Simulation summary

- hydroxylated monoclinic HfO2(-111), with 2.3 terminal OH and 2.3 bridging OH per nm², Hf atom (in C3H9HfNO; bonded to N and O, and to 3 O of the surface) of the adsorbed product of the step (O)2Hf(NEtMe)2* + H2O → (O)2Hf(NEtMe)(OH)* + HNEtMe (earlier: Hf(NEtMe)4 binds at O-H and loses NEtMe as HNEtMe, then the grafted group loses NEtMe as HNEtMe to another O-H), coverage 0.76 per nm²: HSE06 ΔSCF on r2SCAN+rVV10 geometries (remark: its lab check passed, but had no case like this; its calibration, in a metal, may not carry over; the product may have lower forms; less sure for a transition metal in a compound) core-level Hf 4f7/2 binding energy (from the vacuum level of the adsorbate-free surface, calibrated to one measured line) 20.80 eV
- NO-covered Al-terminated γ-TiAl(110), simulation cell of 1.37 nm² in the surface plane: rev-vdW-DF2 (remark: not checked against measurements) mean adsorption energy per adsorbate (negative if bound) (0.7 per nm²) -3.87 eV, mean adsorption energy per adsorbate (negative if bound) (2.9 per nm²) -3.64 eV
- amorphous SiO₂ surface carrying 4.1 × 10¹⁴ OH/cm², band of the symmetric Si-O stretch of O bonded to C and Si (mixed with the skeletal bend at Si bonded to C and three O; Si-C stretch of CH2 bonded to C and Si; one mode per cell) at the reacting site after the step O-H* + Si(nPr)(OMe)3 → O-Si(nPr)(OMe)2* + MeOH, lateral cell size 1.5 nm²: r2SCAN+rVV10 (remark: such values missed their lab check in r2SCAN+rVV10; one small patch, and a learned potential made the glass; the product may have lower forms) harmonic wavenumber 803 cm-1, harmonic wavenumber with D in place of H 739 cm-1
- H absorbed interstitially just under the (10-10) surface of Ru, areal hydrogen concentration 1.4 nm⁻², lowest-energy configuration with the atom 2.15–4.3 Å below the surface: rev-vdW-DF2 height of H above the clean surface's top atoms -3.82 Å, distance from H to the nearest Ru 1.92 Å, Bader charge of H -0.17 e
- H_i defect in amorphous In-Ga-Zn oxide, cation ratio In:Ga:Zn = 5:1:6: HSE06 (relaxed in HSE06) (remark: a learned potential made the glass; not checked against measurements; the RPA puts such levels lower in energy; some of its traps are shallow in r2SCAN, and may ionise in a larger cell) standard deviation over sites of the transition level (+1/-1) 0.21 eV, standard deviation over sites of the transition level (+1/-1, after any downhill hop at each charge) 0.19 eV
- amorphous indium gallium oxide with an atomic In:Ga ratio of 1:2, In atom (with a share of the trapped electrons; neighbours O at 2.14, 2.18 and 2.31 Å; nearest metal Ga at 2.70 Å; 3.66 Å from the defect) at interstitial H (charge -1; as a hydroxyl; nearest metals In at 2.6 Å, In at 2.8 Å, Ga at 2.9 Å, Ga at 3.0 Å and Ga at 3.4 Å): r²SCAN (remark: such values missed their lab check, which had only other elements; a learned potential made the glass; metals trap two of the electrons, and in HSE06 such forms are almost never as stable as charge +1) quadrupole coupling C_Q of ¹¹⁵In -334 MHz, field-gradient asymmetry η 0.70
- removal of one fluorine atom from an isolated CH₂F₂ molecule to leave CH₂F: CCSD(T)//ωB97X-D3(BJ) (remark: not checked against measurements) bond dissociation energy at 0 K 5.08 eV
- hexagonal close-packed Re, (11-20) single crystal, in-plane transport perpendicular to [0001], fully diffuse surface scattering (p = 0): PBEsol + a Boltzmann size-effect model (remark: not checked against measurements; the lattice has imaginary phonons at 295 K in one or more functionals) square-wire resistivity at 295 K (5 nm wide) 29.1 μΩ cm, square-wire resistivity at 295 K (10 nm wide) 21.4 μΩ cm, square-wire resistivity at 295 K (20 nm wide) 17.6 μΩ cm
- La on Al's site in a stack of amorphous Al2O3 between Mo(110) electrodes with 6.2 more O per nm², 2.4 Å from the electrode's outer plane at interface 1, at a site bonded to 5 O, 8.9×10¹³ per cm²: HSE06 (remark: one site in one model; only its sign was checked against measurements) shift of the electron barrier (positive if the effective work function rises) 0.03 eV
- vitreous Si₄O₅N₂, one CO molecule, in the ring of 7 Si, 3 N and 4 O forming one cell's limiting constriction, whose centre lies 2.12 Å from the nearest atom of the undistorted network, shortest contact 2.42 Å for C···O: rev-vdW-DF2 on r2SCAN+rVV10 geometries (remark: not checked against measurements; a learned potential made the glass; for the intact gas, which may also react with the glass) barrier to permeation (highest point of the easiest path through the glass, relative to the free gas) 2.06 eV, barrier to diffusion (highest point of the easiest path through the glass, relative to the lowest site) 2.11 eV
- a-In–Ga–Zn–O with cation ratio In:Ga:Zn = 1:3:2, O atom (neighbours Ga at 1.88 Å (which has 4 O), Ga at 1.90 Å (4 O), Ga at 1.99 Å (5 O); 3.3 Å from the defect) at an O vacancy (charge +2; the missing O was bonded to 1 In, 1 Ga and 1 Zn; nearest metals Zn at 2.4 Å, In at 2.5 Å, Ga at 2.8 Å, Zn at 3.1 Å and Zn at 3.3 Å), 1 eV line broadening, absolute energy scale set by the measured peak of ZnO: LAK with a full core hole on r2SCAN geometries (remark: such values missed their lab check; a learned potential made the glass) onset of the O K-edge absorption (where the cross-section reaches 0.25 Mb) 532.42 eV, centroid of the O K-edge absorption (over 528 to 548 eV) 538.67 eV, peak energy of the O K-edge absorption (1st of 3 peaks) 534.6 eV, peak energy of the O K-edge absorption (2nd of 3 peaks) 540.4 eV, peak energy of the O K-edge absorption (3rd of 3 peaks) 542.5 eV
- NH₃ on unpassivated GaAs(110), molecular adsorbate, areal density 0.74 nm⁻²: r2SCAN+rVV10 net Bader charge on the adsorbate 0.09 e, vacuum level shift on adsorption -0.53 eV
- beta-ZrF₄ (100), reaction Zr* + 4 F* + Sn(acac)2(g) → Zr vacancy + ZrF3(acac)(g) + SnF(acac)(g) at a top Zr atom (originally bonded to 6 F), lateral cell area of 1.54 nm²: ωB97M-V//r2SCAN+rVV10 (remark: r2SCAN+rVV10 missed its lab check on which materials etch) overall reaction energy per atom removed 3.04 eV
- t-HfO₂:Ca (P42/nmc) with 3.12% Ca on the cation sublattice and 1.56% charge-compensating V_O on the O sublattice, coherent with the (001) plane of the polar phase at -1% biaxial strain, in its own most stable orientation, one SQS supercell (Hf₃₁CaO₆₃): PBEsol (remark: the same calculation in r2SCAN+rVV10 missed its lab check) energy relative to the polar Pca21 film 56.7 meV per formula unit
- the gas-phase reaction ZnH(NEt2) → ZnH2 + EtN=CHMe: transition-state theory on PBE0-D3(BJ) (remark: not checked against measurements) log10 of the high-pressure rate constant in s⁻¹ (200 °C) -4.7, log10 of the high-pressure rate constant in s⁻¹ (300 °C) -1.4, log10 of the high-pressure rate constant in s⁻¹ (400 °C) 0.9
- loss of neutral NH₂ from RuCl₃(NH₂)⁻ to form RuCl₃⁻ in the gas phase: ωB97M-V//ωB97X-D3(BJ) (remark: not checked against measurements; a ground state's spin is unsure) dissociation energy at 0 K 2.02 eV
- I adatom on the Si-terminated (111) surface of CoSi₂: r2SCAN+rVV10//rev-vdW-DF2 (remark: the same calculation in rev-vdW-DF2 missed its lab check) adsorption energy (negative if bound) -2.64 eV, formation energy (against HI(g) and H2(g)) -1.55 eV
- reaction IrF(CO)₂(g) + e⁻ → Ir(CO)₂(g) + F⁻(g): r2SCAN-D4//ωB97X-D3(BJ) (remark: not checked against measurements) thermochemical threshold energy at 0 K 1.70 eV
- InGaZnO₄ (amorphous, low density, 5.24 g/cm³), In atom (bonded to 5 O; 3.51 Å from the defect) at interstitial H (charge -1; as H on metal; nearest metals Zn at 1.6 Å, Zn at 1.7 Å, Ga at 2.7 Å, Zn at 3.1 Å and In at 3.1 Å): r²SCAN (remark: not checked against measurements; a learned potential made the glass; usually not the lowest form at this charge; without the cell's charged background, about 0.2 eV higher per unit of positive charge; with the core hole its sign may differ) initial-state In 1s binding-energy shift (relative to its element's mean in the defect-free film) -0.09 eV, initial-state In 1s binding-energy shift (relative to the same atom without the defect) -0.05 eV
- gaseous CH2FI⁺, doublet, cation of: fluoroiodomethane: ωB97X-D3(BJ) Hirshfeld charge on the C atom 0.10 e, Hirshfeld charge on each H atom 0.11 e, Hirshfeld charge on the F atom -0.02 e, Hirshfeld charge on the I atom 0.70 e, Hirshfeld spin population on the C atom 0.02, Hirshfeld spin population on each H atom 0.01
- amorphous Si₃N₄ surface with 4.3 NH₂ nm⁻² and 4.3 NH nm⁻², tricarbonyl(cycloheptatriene)molybdenum adsorbed on a full inhibitor layer of acetic acid (bound by AcOH + NH2* → C2H3O2* + NH3; 4.3 per nm²), lateral cell area: 1.16 nm²: optB88-vdW//r2SCAN+rVV10 (remark: not checked against measurements; one patch of a glass that a learned potential made; the slab has a lower form) molecular adsorption energy (negative if bound) -1.07 eV
- hydroxylated monoclinic ZrO₂(-111) with 4.5 bridging OH nm⁻², reaction O-H* + HfCp2Cl2 → O-Hf(C5H5)Cl2* + CpH (HfCp2Cl2 = dichlorobis(cyclopentadienyl)hafnium), lateral cell area: 1.33 nm²: rev-vdW-DF2//r2SCAN+rVV10 (remark: not checked against measurements; other bonds change too; the gaseous product is hardly bound there) reaction energy (from the separated reactants to the adsorbed products) -0.59 eV
- cell of 16 MgO formula units in the NaCl structure with 4 Be substituting for Mg, one quasi-random cell, (001) film clamped to the lattice of TiN, space group P1, pseudocubic axes a ≤ b: PBEsol (remark: not checked against measurements) lattice constant a 4.192 Å, lattice constant b 4.197 Å, lattice constant c 4.176 Å, volume per formula unit 18.35 Å³, largest deviation of a cell angle from 90° 1.5 degrees
- O atom elimination from MnO₂F upon gas-phase electron capture to leave the MnOF⁻ anion: r2SCAN-D4//ωB97X-D3(BJ) (remark: not checked against measurements; a ground state's spin is unsure) thermochemical threshold energy at 0 K 2.39 eV
- coherent epitaxial Ru film on Ni(100), 3-ML overlayer: r2SCAN+rVV10 work function 5.15 eV, shortest distance from the first layer to substrate Ni 2.58 Å, Bader charge per atom of the first layer 0.00 e, magnitude of the top layer's Hirshfeld spin moment per atom 0.22 μB, top layer's d-band centre relative to the Fermi level -1.84 eV
- gaseous Co(NO), name: nitrosylcobalt: ωB97X-D3(BJ) (remark: a ground state's spin is unsure; lacks the spin-orbit correction) Co-N distance 1.748 Å
- bare W(110) surface, reaction [S]* + HfCl4 → Cl* + [S]HfCl3* at a full inhibitor layer of butanethiol (bound by BuSH → C4H9* + S* + ½ H2; 2.7 per nm²), lateral cell area: 1.48 nm²: rev-vdW-DF2//r2SCAN+rVV10 (remark: not checked against measurements; an unconfirmed saddle; the top may be a constrained point on the way into the layer) transition-state energy (relative to the separated reactants) -0.19 eV, activation barrier (from the adsorbed state) 0.33 eV
- bare C54-TiSi₂(001) slab, full inhibitor layer of ethanol (bound by EtOH → C2H5O* + H*), surface cell area 1.57 nm², 5.1 molecules nm⁻²: rev-vdW-DF2//r2SCAN+rVV10 (remark: r2SCAN+rVV10 missed its lab check on layers' densities and losses; the slab has a lower form) mean reaction energy per molecule -1.74 eV, reaction energy of putting back the most weakly held molecule -0.96 eV
- amorphous Si₄₀C₄₄H₆₀ (SiC:H, [H] = 42 at.%), reaction Si-C + H2 → Si-H + H-C of one molecule with one Si-C bond, one typical scissile bond (1.88 Å), attack at Si bearing 1 H and 3 C, leaving-group C attached to 2 H and 2 Si at 108°, 111° and 112° to the scissile bond: r2SCAN+rVV10 (remark: this method missed its lab check on reaction energies; the glass is a bond-switching model) reaction energy (from the free gas and the empty glass, negative if favourable) 0.23 eV
- NH₂N(ads) on Mo(321): rev-vdW-DF2 shortest bond from adsorbate N to surface Mo 2.06 Å, N-N bond length within the adsorbate 1.42 Å, N-H bond length within the adsorbate 1.03 Å
- Ti(HI)(NH)I* fragmentation step giving Ti(NH)I* + HI* on a TiN(100) slab with an N/Ti mixed termination: rev-vdW-DF2 (remark: this method missed its lab check; the top lies below the separated reactants or products) activation barrier from the adsorbed reactant 0.28 eV
- otherwise H-covered Ge(001)-2×1, with its top layer of Si, band of the twist of SiH2 bonded to two Ge (one mode per cell) at the reacting site before the step Cl* + H* → HCl(g) (with both atoms from the first of two neighbouring top atoms that aren't dimerised (SiH-Cl and SiH-H); each site atom also has an outer H), lateral cell size 2.6 nm²: r2SCAN+rVV10 harmonic wavenumber 599 cm-1, harmonic wavenumber with D in place of H 425 cm-1